Simulation summary

| Compound | Case | Functional | Remark | Unrelaxed binding energy of SiF3 (cost of removal as a neutral unit, all atoms fixed) [eV] |
|---|---|---|---|---|
| H-terminated Si(111) (one H per surface Si) after addition of 2.6 HF per nm² | recoil ejection of SiF3 from the surface, recoil group: whole SiF3, direction: outward normal, surface attachment: 1 Si-Si bond, depth of group's Si below highest atom: 0.65 Å, cell: 1.15 nm², temperature: 0 K | PBEsol on r2SCAN geometries | the same calculation in r2SCAN missed its lab check on differences between elements' cohesive energies | 3.33 |